Computed values

Compound & Case & Functional & Remark & Result \\
\hline
gaseous Ru(CH2CHCH2)2 & - & PBE0-D3(BJ)//ωB97X-D3(BJ) & - & energy of the triplet relative to the singlet 3.5 kJ/mol \\
3C-silicon carbide & Ta dopant on a C site (Ta$_{C}$), defect charge +1, Ta relaxes away from the ideal site & HSE06 & from a small supercell, whose images affect the defect strongly & distance from Ta to Si (the 3 nearest Si among the neighbors of Ta and of its starting site) 2.29 Å; stretching force constant between Ta and Si (the 3 nearest Si among the neighbors of Ta and of its starting site) 19.7 eV/Å²; distance from Ta to C (the 3 nearest C among the neighbors of Ta and of its starting site) 2.36 Å; stretching force constant between Ta and C (the 3 nearest C among the neighbors of Ta and of its starting site) 5.5 eV/Å²; distance from Ta to Si (the 4th nearest Si among the neighbors of Ta and of its starting site) 2.68 Å; stretching force constant between Ta and Si (the 4th nearest Si among the neighbors of Ta and of its starting site) 5.3 eV/Å² \\